bare cubic TaN(100), distorted, reaction HfCp(OMe)3 → C8H13HfO3* + H* (by C-H scission, on the surface's metal atoms; HfCp(OMe)3 = (cyclopentadienyl)trimethoxohafnium), 1.54 nm² cell, gas at 10 Pa by transition-state theory on optB88-vdW//r²SCAN+rVV10 (remark: r2SCAN+rVV10 missed its lab check on sticking probabilities; a structure isn't fully relaxed; assumes that the H is carried off; its electronic state is in doubt; the ideal slab's distortion is peculiar to this cell; with estimated vibrations) => log10(net TOF / s⁻¹) at 150 °C, without competing reactions -2.7, log10(net TOF / s⁻¹) at 250 °C, without competing reactions 0.3, log10(net TOF / s⁻¹) at 350 °C, without competing reactions 2.3, log10(net TOF / s⁻¹) at 450 °C, without competing reactions 3.6
amorphous Al2O3 with 7.2 OH per nm², reaction Ru(PhEt)(Et-chd) → Ru(PhEt)* + Et-chd (Ru(PhEt)(Et-chd) = (1-ethyl-1,4-cyclohexadiene)(ethylbenzene)ruthenium), 1.11 nm² cell, gas at 10 Pa by transition-state theory on r²SCAN+rVV10 (remark: this method missed its lab check on sticking probabilities; a lower path may exist; an upper limit; from a constrained structure, not a true saddle; one patch of a glass that a learned potential made; the slab has a lower form; with estimated vibrations) => log10(net TOF / s⁻¹) at 150 °C, without competing reactions -19.1, log10(net TOF / s⁻¹) at 250 °C, without competing reactions -15.9
(0001) surface of β-Si3N4 bearing 6.0 Si-H bonds and 6.0 NH groups per square nanometer, reaction Si-H* + Ru(EtCp)2 → Si-Ru(EtCp)* + EtCpH (Ru(EtCp)2 = bis(ethylcyclopentadienyl)ruthenium), 1.50 nm² supercell, gas pressure 10 Pa by transition-state theory on HSE06-D3(BJ)//r²SCAN+rVV10 (remark: r2SCAN+rVV10 missed its lab check on sticking probabilities) => log10(net TOF / s⁻¹) at 150 °C, without competing reactions -24.2, log10(net TOF / s⁻¹) at 250 °C, without competing reactions -19.8, log10(net TOF / s⁻¹) at 350 °C, without competing reactions -16.7, log10(net TOF / s⁻¹) at 450 °C, without competing reactions -14.5
amorphous HfO2 with 6.7×10¹⁴ OH/cm², reaction O-H* + Hf(NMe2)4 → O-Hf(NMe2)3* + HNMe2 (Hf(NMe2)4 = tetrakis(dimethylamido)hafnium) at a full inhibitor layer of CF3C2H4SH (bound by CF3C2H4SH + OH* → C3H4SF3* + H2O; 3.3 per nm²), 1.19 nm² supercell, gas pressure 10 Pa by transition-state theory on ωB97M-V//r²SCAN+rVV10 (remark: not checked against measurements; an unconfirmed saddle; one patch of a glass that a learned potential made; the separated products may be too high; with estimated vibrations) => log10(net TOF / s⁻¹) at 150 °C, without competing reactions -3.1, log10(net TOF / s⁻¹) at 250 °C, without competing reactions -4.0, log10(net TOF / s⁻¹) at 350 °C, without competing reactions -4.7
bare Ru(0001), reaction SiC2H5Cl2* → SiCH3Cl* + CH2* + Cl* at a full inhibitor layer of dichlorodimethylsilane (bound by SiMe2Cl2 → SiC2H5Cl2* + ½ H2; 2.5 per nm²), 1.57 nm² cell by transition-state theory on r²SCAN+rVV10 (remark: this method missed its lab check on layers' densities and losses; faster ways of decomposing weren't searched; for a layer that isn't crowded; no saddle was found; other bonds change too; some of the layer's molecules broke further as it was packed; the product can fall back, so it assumes a further step that takes 1 s; the products may lie far above their lowest places; with estimated vibrations) => log10(net TOF / s⁻¹) at 150 °C, without competing reactions 12.9, log10(net TOF / s⁻¹) at 250 °C, without competing reactions 12.6, log10(net TOF / s⁻¹) at 350 °C, without competing reactions 10.8, log10(net TOF / s⁻¹) at 450 °C, without competing reactions 9.3
W(110) (clean surface), reaction HfCl4 → HfCl3* + Cl* at a full inhibitor layer of 1-octanethiol (bound by OctSH → C8H17S* + ½ H2; 6.1 per nm²), 1.48 nm² supercell, gas pressure 10 Pa by transition-state theory on optB88-vdW//r²SCAN+rVV10 (remark: not checked against measurements; a higher saddle may lie on the way; an unconfirmed saddle; the product can fall back, so it assumes a further step that takes 1 s; with estimated vibrations) => log10(net TOF / s⁻¹) at 150 °C, without competing reactions -51.3, log10(net TOF / s⁻¹) at 250 °C, without competing reactions -44.2, log10(net TOF / s⁻¹) at 350 °C, without competing reactions -39.3
bare Cu(111), reaction Ru(tmm)(CO)3 → Ru(CO)3* + tmm* (Ru(tmm)(CO)3 = tricarbonyl(trimethylenemethane)ruthenium) at a full inhibitor layer of p-toluidine (bound by toluidine → C7H8N* + ½ H2; 4.0 per nm²), 1.48 nm² cell, gas at 10 Pa by transition-state theory on rev-vdW-DF2//r²SCAN+rVV10 (remark: not checked against measurements; a surface atom is drawn up, over an unknown barrier; from a constrained structure, not a true saddle; its electronic state is in doubt; the final products' energy is unknown; with estimated vibrations) => log10(net TOF / s⁻¹) at 150 °C, without competing reactions -41.7, log10(net TOF / s⁻¹) at 250 °C, without competing reactions -33.8, log10(net TOF / s⁻¹) at 350 °C, without competing reactions -28.4
amorphous MoO3 with 4.1 × 10¹⁴ OH/cm² (model of Mo native oxide), reaction Mo(MeCp)(CO)2(NO) → Mo(CO)2(NO)* + MeCp* (Mo(MeCp)(CO)2(NO) = dicarbonyl(methylcyclopentadienyl)(nitrosyl)molybdenum), 1.46 nm² supercell, gas pressure 10 Pa by transition-state theory on HSE06-D3(BJ)//r²SCAN+rVV10 (remark: r2SCAN+rVV10 missed its lab check on sticking probabilities; a lower path may exist; a structure isn't fully relaxed; one patch of a glass that a learned potential made; other bonds change too; the saddle may be that of another motion; with estimated vibrations) => log10(net TOF / s⁻¹) at 150 °C, without competing reactions -19.0, log10(net TOF / s⁻¹) at 250 °C, without competing reactions -15.8, log10(net TOF / s⁻¹) at 350 °C, without competing reactions -13.7, log10(net TOF / s⁻¹) at 450 °C, without competing reactions -12.8
Mo(110) (clean surface), reaction Al(iBu)3 → Al(iBu)2* + iBu* (Al(iBu)3 = triisobutylaluminium) at a full inhibitor layer of (dimethylamino)trimethylsilane (bound by SiMe3(NMe2) → SiC5H14N* + ½ H2; 2.0 per nm²), less one molecule per cell,, 1.54 nm² supercell, gas pressure 10 Pa by transition-state theory on optB88-vdW//r²SCAN+rVV10 (remark: not checked against measurements; with estimated vibrations) => log10(net TOF / s⁻¹) at 150 °C, without competing reactions 3.4, log10(net TOF / s⁻¹) at 250 °C, without competing reactions 2.9, log10(net TOF / s⁻¹) at 350 °C, without competing reactions 2.5
clean TiN(100), reaction [C7H6O]* + Ru(tmm)(CO)3 → [C7H6O]Ru(tmm)(CO)2* + CO (Ru(tmm)(CO)3 = tricarbonyl(trimethylenemethane)ruthenium) at a full inhibitor layer of benzaldehyde (bound by benzaldehyde → benzaldehyde*; 2.2 per nm²), 1.78 nm² supercell, gas pressure 10 Pa by transition-state theory on r²SCAN+rVV10 (remark: not checked against measurements; a higher saddle may lie on the way; an unconfirmed saddle; its electronic state is in doubt; other bonds change too; with estimated vibrations) => log10(net TOF / s⁻¹) at 150 °C, without competing reactions -16.6, log10(net TOF / s⁻¹) at 250 °C, without competing reactions -14.0, log10(net TOF / s⁻¹) at 350 °C, without competing reactions -12.1
bare CoSi2(111) slab with a Si-Co-Si top trilayer, reaction C5H14NSi* → CH3* + C4H11NSi* at a full inhibitor layer of (dimethylamino)trimethylsilane (bound by SiMe3(NMe2) → SiC5H14N* + H*; 2.7 per nm²), in-plane cell area 1.10 nm² by transition-state theory on optB88-vdW//r²SCAN+rVV10 (remark: r2SCAN+rVV10 missed its lab check on layers' densities and losses; faster ways of decomposing weren't searched; the products may lie far above their lowest places; with estimated vibrations) => log10(net TOF / s⁻¹) at 150 °C, without competing reactions -18.0, log10(net TOF / s⁻¹) at 250 °C, without competing reactions -12.1, log10(net TOF / s⁻¹) at 350 °C, without competing reactions -8.1, log10(net TOF / s⁻¹) at 450 °C, without competing reactions -5.2
amorphous SiO2 with 4.1×10¹⁴ OH/cm², reaction O-H* + Ru(tmm)(CO)3 → O-Ru(CO)3(tmm·H)* (Ru(tmm)(CO)3 = tricarbonyl(trimethylenemethane)ruthenium) at a full inhibitor layer of benzoic acid (bound by PhCOOH + OH* → C7H5O2* + H2O; 3.4 per nm²), 1.45 nm² supercell, gas pressure 10 Pa by transition-state theory on optB88-vdW//r²SCAN+rVV10 (remark: not checked against measurements; from a constrained structure, not a true saddle; one patch of a glass that a learned potential made; other bonds change too; the final products' energy is unknown; the slab has a lower form; with estimated vibrations) => log10(net TOF / s⁻¹) at 150 °C, without competing reactions -29.0, log10(net TOF / s⁻¹) at 250 °C, without competing reactions -23.8, log10(net TOF / s⁻¹) at 350 °C, without competing reactions -20.2
OH-terminated disordered RuO2 layer on Ru(0001) at 3.8 OH/nm², modelling native ruthenium oxide, reaction O-H* + Ru(tmm)(CO)3 → O-Ru(CO)3(tmm·H)* (Ru(tmm)(CO)3 = tricarbonyl(trimethylenemethane)ruthenium) at a full inhibitor layer of pyridine (bound by pyridine → pyridine*; 1.9 per nm²), 1.57 nm² supercell, gas pressure 10 Pa by transition-state theory on r²SCAN+rVV10 (remark: not checked against measurements; one patch of a glass that a learned potential made; the product can fall back, so it assumes a further step that takes 1 s; the reference layer relaxed to a lower form; with estimated vibrations) => log10(net TOF / s⁻¹) at 150 °C, without competing reactions -6.7, log10(net TOF / s⁻¹) at 250 °C, without competing reactions -7.1, log10(net TOF / s⁻¹) at 350 °C, without competing reactions -8.2
amorphous WO3 with 4.1 OH per nm² (a model of tungsten's native oxide), carrying the product of O-H* + Mo(cht)(CO)3 → O-Mo(CO)3(cht·H)*, reaction Mo(CO)3(cht·H)* + H2 → MoH(CO)3* + cht·H2, 1.46 nm² supercell, gas pressure 10 Pa by transition-state theory on HSE06-D3(BJ)//r²SCAN+rVV10 (remark: not checked against measurements; a higher saddle may lie on the way; one patch of a glass that a learned potential made; other bonds change too; the precursor's own reaction is doubtful) => log10(net TOF / s⁻¹) at 150 °C, without competing reactions -10.6, log10(net TOF / s⁻¹) at 250 °C, without competing reactions -8.1, log10(net TOF / s⁻¹) at 350 °C, without competing reactions -6.4, log10(net TOF / s⁻¹) at 450 °C, without competing reactions -5.2
bare WC(0001), ending in W, reaction Ru(dmbd)(CO)3 → C9H9O3Ru* + H* (by C-H scission; Ru(dmbd)(CO)3 = tricarbonyl(2,3-dimethylbutadiene)ruthenium), 0.88 nm² cell, gas at 10 Pa by transition-state theory on rev-vdW-DF2//r²SCAN+rVV10 (remark: this method missed its lab check on sticking probabilities; a lower path may exist; crowded by its periodic images; with estimated vibrations) => log10(net TOF / s⁻¹) at 150 °C, without competing reactions 4.2, log10(net TOF / s⁻¹) at 250 °C, without competing reactions 4.1, log10(net TOF / s⁻¹) at 350 °C, without competing reactions 4.1, log10(net TOF / s⁻¹) at 450 °C, without competing reactions 4.1
hydroxylated monoclinic ZrO2(-111), with 4.5 bridging OH per nm², reaction [C4H9S]* + MoO2Cl2 → Cl* + [C4H9S]MoO2Cl* at a full inhibitor layer of butanethiol (bound by BuSH + OH* → C4H9S* + H2O; 3.0 per nm²), 1.33 nm² cell, gas at 10 Pa by transition-state theory on optB88-vdW//r²SCAN+rVV10 (remark: not checked against measurements; from a constrained structure, not a true saddle; in the adsorbed product the ligand only bridges to the surface; no saddle was found; the product can fall back, so it assumes a further step that takes 1 s; with estimated vibrations) => log10(net TOF / s⁻¹) at 250 °C, without competing reactions 1.7, log10(net TOF / s⁻¹) at 400 °C, without competing reactions 1.1, log10(net TOF / s⁻¹) at 550 °C, without competing reactions -1.5
Si(100)-(2×1), with one NH2 and one H on each dimer, and every NH2 on the same side of the row, reaction [C4H9S]* + MoO2Cl2 → Cl* + [C4H9S]MoO2Cl at a full inhibitor layer of butanethiol (bound by BuSH + NH2* → C4H9S* + NH3; 3.4 per nm²), less one molecule per cell,, 1.18 nm² cell, gas at 10 Pa by transition-state theory on r²SCAN+rVV10 (remark: not checked against measurements; with estimated vibrations) => log10(net TOF / s⁻¹) at 250 °C, without competing reactions -3.3, log10(net TOF / s⁻¹) at 400 °C, without competing reactions -2.9, log10(net TOF / s⁻¹) at 550 °C, without competing reactions -2.6